amorphous SiO2 with a surface OH density of 4.1 nm⁻², C atom (in C8H20HfO4; bonded to 2 H, O and C; C-O 1.45 Å, C-C 1.51 Å) of reacted Hf(OEt)4 (split into C6H15HfO3 (on O) and C2H5O (on Si)), adsorbate coverage of 0.34 per nm²; r2SCAN ΔSCF on r2SCAN+rVV10 geometries (remark: not checked against measurements; one small patch, and a learned potential made the glass; the surface is metastable, as it has a lower form; other products may be lower); core-level C 1s binding-energy shift (relative to C bonded to 2 H, O and C in gaseous Hf(OEt)4): 0.39 eV; initial-state part of the C 1s shift (relative to C bonded to 2 H, O and C in gaseous Hf(OEt)4): 1.07 eV; final-state (screening) part of the C 1s shift (relative to C bonded to 2 H, O and C in gaseous Hf(OEt)4): -0.68 eV
ruthenium (0001) bearing a complete H adlayer in the fcc positions, C atom (in C2H2F3O2; bonded to H, 2 O and C) of reacted CF3COOH (turned into C2H2F3O2 (with H from the slab, on Ru)), adsorbate coverage of 0.99 per nm²; RPBE ΔSCF on r2SCAN+rVV10 geometries (remark: not checked against measurements; other products may be lower); binding-energy shift ΔEB of the C 1s level from that of C bound to 2 O and one C in gaseous CF3COOH after addition of the adsorbate-free surface's work function φ: -3.30 eV